the gas-phase addition VOCl3 + NH3 → V(NH2)(OH)Cl3
functional: transition-state theory with Eckart tunneling on ωB97M-V//ωB97X-D3(BJ)
remark: not checked against measurements; may be far slower at low pressure
log₁₀ reaction probability per collision (100 °C, high-pressure limit): -28.8
log₁₀ reaction probability per collision (200 °C, high-pressure limit): -23.8
log₁₀ reaction probability per collision (300 °C, high-pressure limit): -20.4
log₁₀ reaction probability per collision (400 °C, high-pressure limit): -18.0

Ru(0001) slab with an ordered (2×2) overlayer of O adatoms in threefold hcp positions (¼ monolayer), Cl atom (bonded to 3 Ru of the surface; one of 2 alike) of reacted Cl2 (split into 2 × Cl (on Ru)), surface coverage 0.99 nm⁻²
functional: PBEsol ΔSCF on r2SCAN+rVV10 geometries
remark: other products may be lower
binding energy E_b of the chlorine 2p3/2 level with respect to the Fermi energy after calibration to one experimental line: 198.66 eV

amorphous In-Zn mixed oxide with a molar In-to-Zn ratio of 1:5, Zn atom (neighbours O at 1.91, 1.96, 2.02 and 2.18 Å; H at 1.74 Å; nearest metal Zn at 2.65 Å; 1.74 Å from the defect) at interstitial H (charge 0; as H on metal; nearest metals Zn at 1.7 Å, Zn at 2.2 Å, Zn at 2.6 Å, In at 2.6 Å and Zn at 2.6 Å)
functional: HSE06 on r2SCAN geometries
remark: a learned potential made the glass; the isotropic part lacks core polarization; this form is never the stable one in HSE06
⁶⁷Zn isotropic hyperfine parameter A_iso: 5.4 MHz
principal ⁶⁷Zn hyperfine coupling constant of smallest magnitude: -1.0 MHz
intermediate-magnitude principal value of the ⁶⁷Zn hyperfine tensor: -4.9 MHz
principal ⁶⁷Zn HFCC (largest in magnitude): 22.0 MHz

Rh in Fm-3m, interstitial S, most stable site, S next to 6 Rh, S taken from S2 gas
functional: PBEsol on rescaled r2SCAN geometries
remark: not checked against measurements
dissolution energy neglecting zero-point vibrations: 1.19 eV
impurity solution energy after r2SCAN zero-point correction: 1.26 eV

Pt (platinum) in No. 225, freestanding 0.9 nm thick membrane with (111) surface orientation, made, 4-atomic-layer film with current flowing along [10-1] at 300 K
functional: RPBE on rescaled PBEsol geometries
remark: not checked against measurements
ballistic electrical conductance per unit width with a rigid -0.2 eV shift of the Fermi level: 20.7 G₀/nm
ballistic electrical conductance per unit width with a rigid -0.1 eV shift of the Fermi level: 21.4 G₀/nm
ballistic electrical conductance per unit width with a rigid +0.1 eV shift of the Fermi level: 17.7 G₀/nm
ballistic electrical conductance per unit width with a rigid +0.2 eV shift of the Fermi level: 16.3 G₀/nm

gas-phase reaction MnCp(CO)2(PF3) → MnCp(CO)2 + PF3
functional: a collision-limit estimate on PBE0-D3(BJ)
remark: not checked against measurements; a ground state's spin is unsure
upper limit of log10 k∞ (k∞ in s⁻¹) at 200 °C: -0.3
upper limit of log10 k∞ (k∞ in s⁻¹) at 300 °C: 3.3
upper limit of log10 k∞ (k∞ in s⁻¹) at 400 °C: 5.9

HfN (hafnium mononitride) in No. 225, Al_i defect
functional: optB86b-vdW on r2SCAN geometries
remark: not checked against measurements; it pushes an atom of N off its site
solution energy of Al relative to bulk Al: 9.08 eV

GaAl7N8 in No. 8, Mo_Ga defect, ordered alloy
functional: r2SCAN with HSE06 band edges
remark: a charge may not be stable
lowest thermodynamically stable charge state: -2 e

Mo2N in I41/amd, randomly placed Cl atoms on N sites, 12.0 per 100 lattice sites, or 36% of the N sites
functional: r2SCAN on PBEsol geometries
remark: the perfect host distorts too; even the perfect host changes shape in PBEsol, so it may not keep this structure; the lattice partly rebuilt itself on relaxing; a cell changed shape, which a film might not allow; not fully relaxed
approximate Mo share of the projected DOS at the Fermi level: 95 %
approximate N share of the projected DOS at the Fermi level: 3 %
approximate Cl share of the projected DOS at the Fermi level: 2 %

gas-phase reaction BiEt → Bi + Et
functional: a collision-limit estimate on CCSD(T)//PBE0-D3(BJ)
remark: not checked against measurements
upper limit of log10 k∞ (k∞ in s⁻¹) at 200 °C: 0.0
upper limit of log10 k∞ (k∞ in s⁻¹) at 300 °C: 2.9
upper limit of log10 k∞ (k∞ in s⁻¹) at 400 °C: 4.9

electron-induced heterolytic cleavage CFI → CI⁺ + F⁻ in the gas phase
functional: PBE0-D3(BJ)//ωB97X-D3(BJ)
remark: not checked against measurements
reaction threshold energy from thermochemistry at 0 K: 10.40 eV

the reaction CHNH2* → CNH2* + H* on Si-terminated HfSi(210) (axes b < c < a)
functional: harmonic transition-state theory on RPBE//rev-vdW-DF2
log10 of the rate constant of the forward reaction in s⁻¹ at 200 °C: 2.1
log10 of the rate constant of the forward reaction in s⁻¹ at 300 °C: 4.0
log10 of the rate constant of the forward reaction in s⁻¹ at 400 °C: 5.4
log10 of the reverse rate constant in s⁻¹ at 300 °C, per site at unit coverages: 7.6

rearranged configuration of the OH-covered amorphous Al2O3 surface after exchange of 1.8 OH groups per nm² for Br, simulation cell with a 1.11 nm² cross-section parallel to the surface
functional: r2SCAN+rVV10
remark: a rebuilt layer, which a real surface needn't reach; one patch of a glass that a learned potential made
average Bader charge on added Br atoms coordinated to 1 Al: -0.80 e
mean Br-Al bond length for added Br bonded to 1 Al: 2.326 Å

monoclinic P21/c HfO2 with 3.12% Si substitution on the cation sublattice and 3.12% uncompensated vacancies on the O sublattice, fully relaxed Hf31SiO62 supercell, one special quasi-random structure
functional: HSE06 on r2SCAN+rVV10 geometries
remark: not checked against measurements
offset of the highest occupied level from that of the polar Pca2_1 phase, aligned at the anions: -0.50 eV
ΔE_C relative to the polar Pca21 phase (aligned at the anions): -0.49 eV

peroxide defect (q = +2) formed by hole self-trapping in amorphous In-Ga oxide with In:Ga = 1:2, Fermi level at the conduction band minimum, against the perfect film
functional: DFT-r2SCAN
remark: a learned potential made the glass; not checked against measurements, and a related check on crystals missed
standard deviation over sites at the top of the valence band of the formation energy (charge +2): 0.41 eV

gas-phase dissociative ionization e⁻ + Si(allyl)Me3 → SiMe3 + allyl⁺ + 2 e⁻
functional: ωB97M-V//ωB97X-D3(BJ)
remark: not checked against measurements
reaction threshold energy from thermochemistry at 0 K: 11.35 eV